Computed values

- Po2S3O [Pn-3m]: LDA mean density of states in a window of roughly ±0.4 eV centred on E_F 0.332 states/eV per atom, largest normal-mode wavenumber at the simulation cell's Brillouin-zone center 301.1 cm^-1
- Ni5Sb2 [No. 2], bismuth replacing antimony (10-fold site), 1 in 8: PBEsol mean density of states in a window of roughly ±0.4 eV centred on E_F 0.768 states/eV per atom
- Ti2Pt9Pd [No. 123], copper replacing platinum (site 3 of 4), 1 in 18: r2SCAN mean density of states in a window of roughly ±0.4 eV centred on E_F 0.671 states/eV per atom
- dihafnium silicide (Hf2Si) [No. 140], rhodium replacing silicon, 1 in 8: HSE06 mean density of states in a window of roughly ±0.4 eV centred on E_F 0.489 states/eV per atom
- Hf2TaS2Se4 [P3m1]: r²SCAN+rVV10+SOC mean density of states in a window of roughly ±0.4 eV centred on E_F 0.268 states/eV per atom
- TiMo3Se7Te [No. 1], chlorine replacing selenium (site 3 of 7), 1 in 14: vdW-DF-cx mean density of states in a window of roughly ±0.4 eV centred on E_F 0.394 states/eV per atom
- Cu4Zn8Sn [No. 12], mercury replacing zinc (14-fold site), 1 in 16: HISS mean density of states in a window of roughly ±0.4 eV centred on E_F 0.236 states/eV per atom
- Au3Cu5Sn8 [P-3m1]: LDA mean density of states in a window of roughly ±0.4 eV centred on E_F 0.348 states/eV per atom